Si(100)-(2×1) with the dangling bond of each dimer atom saturated by H, band of the Si-H stretch of SiH bonded to three Si (one mode per cell) at the reacting site before the step Si-H* + HfCl4 → Si-Cl* + HfHCl3, computational cell 1.2 nm² in area | r2SCAN+rVV10 | mean length of the bonds involved in the stretch 1.493 angstrom | longitudinal Cartesian force constant between the bonded atoms 16.1 eV/Å²
Q³ α-cristobalite SiO₂(101) surface (4.9 SiOH nm⁻²), band of the Si-O stretch of OH bonded to Si (mixed with the bend of CH bonded to two C and Hf; motion of the slab's own bonds; the lower in wavenumber of 2 such; 2 modes per cell) at the reacting site after the step O-H* + HfCp(NMe2)3 → O-Hf(C5H5)(NMe2)2* + HNMe2, computational cell 1.6 nm² in area | r2SCAN+rVV10 (remark: the product may have lower forms) | mean length of the bonds involved in the stretch 1.630 angstrom | longitudinal Cartesian force constant between the bonded atoms 25.9 eV/Å² | contribution of the assigned motion to the band 49 %